Calculated properties

SiH<sub>2</sub>Cl<sub>2</sub>(ad) → SiH<sub>2</sub>Cl(ad) + Cl(ad) on RuSi(110) (CsCl prototype, Ru/Si-terminated) with PF<sub>3</sub> precoverage 3.1 nm⁻², periodic surface cell of 0.97 square nanometres by harmonic transition-state theory on r2SCAN+rVV10//rev-vdW-DF2 (remark: the same calculation in rev-vdW-DF2 missed its lab check on clean surfaces' barriers; the barrier may be too high, as the path starts above the reactants' lowest state) → log₁₀(k_−1/s⁻¹), reverse step, per site with θ = 1 for each reacting adsorbate, T = 300 °C 5.6, log10 of the reactive sticking probability at 300 °C, assuming no blocking by the layer -0.2
gaseous InH2(NHtBu), name: (tert-butylamido)dihydridoindium by binary-encounter-Bethe (BEB) theory on G0W0 levels//ωB97X-D3(BJ) (remark: not checked against measurements) → Maxwellian electron-impact ionization rate coefficient at T<sub>e</sub> = 2 eV 5.7e-16 m³/s, Maxwellian electron-impact ionization rate coefficient at T<sub>e</sub> = 3 eV 4.3e-15 m³/s, Maxwellian electron-impact ionization rate coefficient at T<sub>e</sub> = 5 eV 2.7e-14 m³/s, Maxwellian electron-impact ionization rate coefficient at T<sub>e</sub> = 10 eV 1.4e-13 m³/s
polar orthorhombic (Pca21) Hf0.5Zr0.5O2 with Ga on 6.25% of the cation sites and P on 6.25% of the cation sites, stress-free, one quasi-random Hf14Zr14Ga2P2O64 cell, single domain, axis 1 the long one and 3 along the polarization as counted from fluorite by r²SCAN (remark: not checked against measurements; functionals disagree widely) → piezoelectric constant e<sub>33</sub> -1.27 C/m²
gaseous CHBr3, name: tribromomethane by binary-encounter-Bethe (BEB) theory on G0W0 levels//ωB97X-D3(BJ) (remark: not checked against measurements) → electron energy at which the ionization cross section peaks 62 eV
F at the Σ3(111)[1-10] symmetric tilt CTB of fcc Ir, substitutional at Ir site, 5.21 solute atoms/nm² by PBEsol + SOC + Landauer transport (remark: the same calculation in r2SCAN missed its lab check on pure metals' clean boundaries; may not be converged) → solute contribution to the specific grain boundary resistance 0.568 fΩ m², RA product 0.705 fΩ m², average probability of electron reflection 56.1 %, G/A (Landauer) 0.7959 ×10¹⁵ S/m²
rutile SnO<sub>2</sub>, Ga<sub>Sn</sub> center, defect charge +1, conc. 1E20 cm-3, temp. 300 K, relaxation-time approx., w/o free-carrier scattering by PBEsol (partly with r2SCAN force constants) + T-matrix and Boltzmann transport (remark: the same calculation in r2SCAN missed its lab check on dopants that give free carriers; the defect's scattering is probably a little low) → vibrational frequency below which modes carry 50% of the phonon heat flux 2.5 THz, phonon MFP at 50% thermal conductivity accumulation 46 nm
tBuOH adsorbed on bare monoclinic ZrO2(-111), molecular adsorbate, areal density 0.75 nm⁻² by r2SCAN+rVV10 (remark: at best metastable, as a reacted form is lower in r2SCAN+rVV10) → electronic adsorption energy ΔE<sub>ads</sub>, exothermic negative -1.59 eV
N on C's site near the interface of SiO2 on the polar faces of 4H-SiC, 1.5 Å into the 4H-SiC from interface 1, the Si face, (0001), of 4H-SiC against SiO2, at a site bonded to 4 Si by HISS (remark: one site in one model; one charge is only metastable; the same calculation in HSE06 missed its lab check) → 0/-1 trap level above the valence band edge of 4H-SiC 3.92 eV
amorphous In-Ga-Zn oxide (In:Ga:Zn = 1:1:2), O atom (neighbours Ga at 1.91 Å (which has 4 O), Zn at 1.94 Å (4 O), Zn at 1.99 Å (3 O), Zn at 2.13 Å (4 O); 2.28 Å from the defect) at an O vacancy (charge +2; the missing O was bonded to 1 Ga and 3 Zn; nearest metals Zn at 2.2 Å, Zn at 2.3 Å, Zn at 2.3 Å, Ga at 2.7 Å and Zn at 3.2 Å) by HSE06 ΔSCF on r2SCAN geometries (remark: not checked against measurements; a learned potential made the glass; without the cell's charged background, about 0.2 eV higher per unit of positive charge) → O 1s binding energy relative to the average for oxygen in the defect-free film 0.74 eV
GB diffusion of Si in the Σ5 (310)[001] symmetric tilt GB of fcc Al by PBEsol (remark: the same calculation in r2SCAN missed its lab check) → activation energy for diffusion along [001] (including any defect formation energy) 0.44 eV, activation energy for diffusion along [1-30] (including any defect formation energy) 0.84 eV, activation energy in the easiest direction minus the bulk value -0.84 eV, segregation-corrected activation energy difference, Q<sub>gb</sub> + E<sub>seg</sub> − Q<sub>bulk</sub> (easiest direction) -1.04 eV
α-cristobalite SiO2(101) with 4.9 single silanols per nm², reaction O-Ni(acac)* + H2O → O-Ni(OH)* + Hacac (co-reactant's ligand exchange; following O-H* + Ni(acac)2 → O-Ni(acac)* + Hacac; the grafted Ni is bonded to one O and one OH of the surface), 1.63 nm² cell by rev-vdW-DF2//r2SCAN+rVV10 (remark: r2SCAN+rVV10 missed its lab check on barriers; its electronic state is in doubt; the saddle may be that of another motion) → reverse barrier from the adsorbed products 0.72 eV
GaSb in F-43m, cubic, oxygen interstitial at the Sb-core 90-degree Shockley partial, Burgers vector 1/6⟨112⟩, line along ⟨110⟩, glide plane (111), core structure: glide set, with the double-period reconstruction, one defect per 17.3 Å of line by r²SCAN (remark: this method missed its lab check in Si) → binding energy to the dislocation (positive = attractive) at a Fermi level 0.07 eV above the VBM 0.70 eV, binding energy to the dislocation (positive = attractive) at a Fermi level 0.35 eV above the VBM 0.91 eV
O/W(110) (2×1), 0.5 ML in threefold hollow sites, band of the umbrella of CH3 bonded to N (mixed with the antisymmetric deformation of CH3 bonded to N; 2 modes per cell) at the reacting site after the step SiMe3(NMe2) → SiMe3* + NMe2*, slab model with a cell area of 1.1 nm² by rev-vdW-DF2 (remark: not checked against measurements; the product may have lower forms) → IR band intensity per simulation cell (electric field along the surface normal) 0.1 km/mol
V_O + 2H defect close to the Si<sub>4</sub>O<sub>5</sub>N<sub>2</sub>/Si(001) interface, 0.3 Å from interface 1 on the amorphous Si<sub>4</sub>O<sub>5</sub>N<sub>2</sub> side by HISS (remark: one site in one model; one charge is only metastable; the passivant doesn't stay bonded at the defect; its depth differs with its charge; the same calculation in HSE06 missed its lab check) → +2/+1 trap level above the silicon valence band edge -0.41 eV
wurtzite AlN, (V<sub>N</sub>–Ca<sub>Al</sub>) defect complex, most stable configuration of each charge state by DD-r2SCAN (remark: not checked against measurements) → minimum principal component of the elastic dipole tensor for q = 0 (positive = expansive) 8.1 eV, intermediate principal elastic dipole component, charge 0 (sign convention: positive = expansive) 11.7 eV, largest principal value of the elastic dipole tensor in charge state 0 (positive for lattice expansion) 17.1 eV
short-circuited Mo(110)/ZrO<sub>2</sub>(001)/Mo(110) capacitor with a polar Pca2_1 film, 8 cation planes thick, bcc Mo strained to fit the film, abrupt single-domain model, polarization counted from cubic fluorite, with 1/2 O added and 1/2 H added for each outermost cation at its top interface, polarized toward the top interface, at the interface that the polarization points toward by r2SCAN+rVV10 (remark: not checked against measurements) → distance between the film's outermost cation plane and the first electrode plane 2.74 Å, out-of-plane buckling of the electrode's atomic layer adjacent to the film 0.28 Å, areal Bader charge density of the nearer half of the electrode 4.92 e/nm², mean H Bader charge (outermost H sites of the film) -0.44 e, mean O Bader charge (outermost O sites of the film) -1.25 e, maximum H–cation rumpling at the film's termination (positive for H outward) 2.19 Å
Nb_Rh defect 0.2 Å beneath the Al/Rh-terminated (110) surface of RhAl by BEEF-vdW on rescaled rev-vdW-DF2 geometries (remark: the same calculation in rev-vdW-DF2 missed its lab check on pure metals) → Nb_Rh defect formation energy with chemical potentials from solid Nb and solid Rh 2.53 eV, E<sub>seg</sub> (vs. equivalent site 4.3 Å deep, negative when this site is preferred) -0.58 eV
alpha-quartz GeO<sub>2</sub> in P3<sub>1</sub>21, trigonal, (V<sub>O</sub>–Hf<sub>Ge</sub>) defect complex, charge +1, spin 1/2, about C1 symmetry, nucleus: O with 2 Ge at 1.74 to 1.77 Å, 1.77 Å from the atom with the most spin by r2SCAN on HSE06 geometries (remark: this charge is never the stable one) → ¹⁷O quadrupole coupling constant -7.57 MHz, ∫(ρ↑ − ρ↓) dV over the atom's Voronoi cell 0.077 electrons
HfSiO<sub>4</sub> in I4<sub>1</sub>/amd, tetragonal, (V<sub>O</sub>–Si<sub>Hf</sub>) defect complex, q = 0 by r²SCAN → q<sub>Bader</sub>(Si) for one atom 1.3 Å from the defect center 3.18 e, q<sub>Bader</sub>(O) for one atom 1.7 Å from the defect center -1.57 e, avg. Bader charge (2 O sites, 2.0 Å from defect center) -1.59 e, avg. Bader charge (2 O sites, 2.7 Å from defect center) -1.48 e, q<sub>Bader</sub>(Si) for one atom 2.7 Å from the defect center 1.90 e, q<sub>Bader</sub>(O) for one atom 2.8 Å from the defect center -1.58 e
amorphous Ga<sub>2</sub>O<sub>3</sub> (a-Ga<sub>2</sub>O<sub>3</sub>), Ga atom (bonded to 5 O; 3.93 Å from the defect) at interstitial H (charge -1; as H on metal; nearest metals Ga at 1.7 Å, Ga at 1.9 Å, Ga at 2.8 Å, Ga at 3.2 Å and Ga at 3.3 Å) by r²SCAN (remark: such values missed their lab check; a learned potential made the glass; usually not the lowest form at this charge) → ⁷¹Ga quadrupolar coupling constant C_Q 7.9 MHz, EFG tensor asymmetry 0.35
Si<sub>0.5</sub>Ge<sub>0.5</sub>(100)-(2×1) with one H per dimer atom, at an adsorbed HCl amount of 4.9 nm⁻², removal of one surface atom as GeH3(g), in-plane supercell area: 1.23 nm2 by RPBE//r2SCAN+rVV10 (remark: not checked against measurements; a rebuilt layer, which a real surface needn't reach; an upper bound; one random arrangement of the alloy) → energy required for removal at the least strongly held site found, any ligands being taken from the surface 1.95 eV
hydroxylated α-Al2O3(0001), with 15.3 bridging OH per nm², reaction O-H* + O-Ta(OH)4* → (O)2Ta(OH)3* + H2O (condensation; following O-H* + TaCl5 → O-TaCl4* + HCl and then O-TaCl4* + H2O → O-TaCl3(OH)* + HCl and then O-TaCl3(OH)* + H2O → O-TaCl2(OH)2* + HCl and then O-TaCl2(OH)2* + H2O → O-TaCl(OH)3* + HCl and then O-TaCl(OH)3* + H2O → O-Ta(OH)4* + HCl; the grafted Ta is bonded to one O and two OH of the surface), 1.37 nm² cell by HSE06-D3(BJ)//r2SCAN+rVV10 (remark: not checked against measurements) → activation energy E<sub>a</sub> 0.54 eV, reverse barrier from the adsorbed products 0.11 eV, effective activation barrier E<sub>eff</sub> (maximum height of any state above any preceding state, desorption included) 0.68 eV
B4 ZnO, (In<sub>Zn</sub>–Ag<sub>Zn</sub>) defect complex, charge +1, spin 1/2, about C1 symmetry, nucleus: In with 4 O at 2.01 to 2.06 Å, part of the defect, 3.55 Å from the atom with the most spin by HSE06 → ¹¹⁵In nuclear quadrupole coupling constant -95.6 MHz, asymmetry parameter of the electric-field-gradient (EFG) tensor 0.43, ∫(ρ↑ − ρ↓) dV over the atom's Voronoi cell 0.000 electrons
clean Co(0001), Cl atom (bonded to 3 Co of the surface) of the adsorbed product of the step WCl5 → WCl4* + Cl*, surface concentration Γ = 1.19 nm⁻² by r2SCAN+rVV10 (remark: the program warned about the relaxation's electronic state; the product may have lower forms) → shortest Cl–Co bond length to the surface 2.32 Å, longest Cl–Co(surf) bond length 2.36 Å, perpendicular height above the outermost heavy atom of the adsorbate-free substrate 1.9 Å